Co (Fm-3m), Sb on Co's site by PBEsol (remark: the same calculation in RPBE missed its lab check) => defect relaxation volume 7.6 Å3, rate of change of formation energy with (111) in-plane biaxial tensile strain -165 meV/%, dE_f/dε (uniaxial stress ∥ [100], tensile ε > 0) -31 meV/%
zinc-blende ZnS, indium–vacancy defect pair (In_Zn–Va_Zn), most stable configuration on the diffusion path by HSE06 (remark: a rival form or path lies close; not checked against measurements) => relaxation volume at charge -1, Fermi level at the top of the valence band 1.6 Å3, relaxation volume at charge -1, Fermi level at the bottom of the conduction band -8.6 Å3
baddeleyite-type hafnium oxide, barium–fluorine defect pair (Ba_Hf–F_O), ground-state configuration in each charge state by r2SCAN (remark: not checked against measurements) => relaxation volume at charge -3, Fermi level at the top of the valence band 22.5 Å3, relaxation volume at charge -3, Fermi level at the bottom of the conduction band 19.9 Å3, change in formation energy per unit tensile biaxial strain in the (001) plane for charge state -3 with the Fermi level at the valence band maximum -339 meV/%, ∂E_form/∂ε for [100] uniaxial loading with free lateral relaxation, tensile strain positive, charge -3, Fermi energy at the VBM -177 meV/%
wurtzite GaN (P63mc), Cd on Ga's site next to Mn on Ga's site, in its lowest form at each charge by HSE06 (remark: not checked against measurements) => relaxation volume at charge +1, Fermi level at the top of the valence band 6.7 Å3, relaxation volume at charge +1, Fermi level at the bottom of the conduction band 12.8 Å3, change in formation energy per unit tensile biaxial strain in the (001) plane for charge state +1 with the Fermi level at the valence band maximum -148 meV/%, ∂E_form/∂ε for [100] uniaxial loading with free lateral relaxation, tensile strain positive, charge +1, Fermi energy at the VBM -50 meV/%
4H-silicon carbide, magnesium–silicon defect pair (Mg_Si–Si_C), ground-state configuration in each charge state by HSE06 (remark: not checked against measurements) => relaxation volume at charge +3, Fermi level at the top of the valence band 10.4 Å3, relaxation volume at charge +3, Fermi level at the bottom of the conduction band 11.6 Å3, change in formation energy per unit tensile biaxial strain in the (001) plane for charge state +3 with the Fermi level at the valence band maximum -343 meV/%, rate of change of the formation energy with uniaxial-stress tensile strain along [100], q = +3, Fermi energy at the valence band edge, lowest value over orientations -260 meV/%, formation energy change per unit tensile strain under [100] uniaxial stress, highest value over orientations, q = +3, E_F at the valence band maximum -74 meV/%
CuAu-I ordered InGaAs2 (No. 115), iridium at the gallium position (Ir_Ga), atomically ordered alloy, global-minimum geometry for each charge state q by HSE06 (remark: not checked against measurements) => relaxation volume at charge +1, Fermi level at the top of the valence band -2.7 Å3, relaxation volume at charge +1, Fermi level at the bottom of the conduction band 14.0 Å3, change in formation energy per unit tensile biaxial strain in the (001) plane for charge state +1 with the Fermi level at the valence band maximum -51 meV/%, lower limit over orientations of the formation energy vs. tensile strain slope, [100] uniaxial stress in the tetragonal setting, charge +1, Fermi energy at the valence band edge -55 meV/%, upper limit over orientations of the formation energy vs. tensile strain slope, [100] uniaxial stress in the tetragonal setting, charge +1, Fermi energy at the valence band edge 6 meV/%
wurtzite zinc oxide, nitrogen–sodium defect pair (N_O–Na_Zn), ground-state configuration in each charge state by DD-r²SCAN (remark: not checked against measurements) => relaxation volume at charge +2, Fermi level at the top of the valence band 24.6 Å3, relaxation volume at charge +2, Fermi level at the bottom of the conduction band 29.5 Å3, change in formation energy per unit tensile biaxial strain in the (001) plane for charge state +2 with the Fermi level at the valence band maximum -285 meV/%, rate of change of the formation energy with uniaxial-stress tensile strain along [100], q = +2, Fermi energy at the valence band edge, lowest value over orientations -108 meV/%, formation energy change per unit tensile strain under [100] uniaxial stress, highest value over orientations, q = +2, E_F at the valence band maximum -55 meV/%
tetragonal TiAlN2 (No. 141), carbon in an interstitial position (C_i), ground-state configuration, C kicks out N and occupies its site, 1 N neighbours, host N off lattice sites by r2SCAN (remark: rough, from a coarse k-mesh) => defect relaxation volume 12.2 Å3
orthorhombic molybdenum mononitride (No. 62), fluorine hopping between interstitial positions, highest saddle point on the [010] migration path, F adjacent to 2 Mo and 2 N by r2SCAN (remark: rough, from a coarse k-mesh) => defect relaxation volume 15.1 Å3
alpha-quartz GeO2 (P3121), Al on Ge's site next to interstitial H, in its lowest form at each charge by DD-r²SCAN (remark: not checked against measurements) => relaxation volume at charge +1, Fermi level at the top of the valence band 3.0 Å3, relaxation volume at charge +1, Fermi level at the bottom of the conduction band 10.6 Å3
orthorhombic titanium monosilicide (No. 62), argon in an interstitial position (Ar_i), preferred site, Ar with 3 Ti and 1 Si as neighbors, host Si displaced from regular lattice positions by r2SCAN (remark: rough, from a coarse k-mesh) => defect relaxation volume 29.1 Å3
β-silicon nitride, carbon–germanium defect pair (C_Si–Ge_Si), ground-state configuration in each charge state by r2SCAN (remark: not checked against measurements) => relaxation volume at charge -1, Fermi level at the top of the valence band 0.3 Å3, relaxation volume at charge -1, Fermi level at the bottom of the conduction band -2.0 Å3